Simulation summary

Compound & Symmetry & Functional & Result \\
\hline
CaMnCuGe2 & I-4m2 & r2SCAN meta-GGA & calculated band gap 0.00 eV \\
Hf$_{3}$SiO$_{8}$ & P$\bar{4}$3m & r2SCAN meta-GGA & B/G 2.55; longitudinal sound velocity v$_{L}$ 6.47 km s⁻¹; transverse sound velocity 3.28 km s⁻¹; average sound speed v$_{avg}$ 3.68 km s⁻¹; Debye temperature θ$_{D}$ 502 K; κ$_{L}$,min 1.5 W/(m K) \\